Simulation summary

BiFe2InO6 (R3) by HSE => calculated least direct gap 2.79 eV, calculated band gap with spin-orbit coupling 2.74 eV
RbMgH2F (No. 123) by r²SCAN => calculated least direct gap 4.51 eV
C26H24N6O4 (No. 2) by HSE => calculated least direct gap 3.02 eV, calculated band gap with spin-orbit coupling 3.02 eV
CsKSiF6 (P312) by r²SCAN => calculated least direct gap 7.20 eV
WSb3(PO4)6 (R3) by HSE => calculated least direct gap 1.63 eV, calculated band gap with spin-orbit coupling 1.12 eV
Cd2PtBr8 (C2/m) by r2SCAN+rVV10 => calculated least direct gap 1.80 eV, calculated band gap with spin-orbit coupling 1.59 eV
C15H13FN2O3 (No. 2) by HSE => calculated least direct gap 4.01 eV, calculated band gap with spin-orbit coupling 3.96 eV
CoRuF5 (No. 15) by HSE => calculated least direct gap 2.65 eV
NiRhF6 (No. 148) by HSE => calculated least direct gap 2.23 eV
LiMo2O3(PO4)2 (No. 11) by HSE => calculated least direct gap 1.77 eV
SrPt(PO4)2 (No. 15) by r²SCAN => calculated least direct gap 2.39 eV, calculated band gap with spin-orbit coupling 2.16 eV
Ba2Sn3Sb6 (No. 62) by HSE => calculated least direct gap 0.35 eV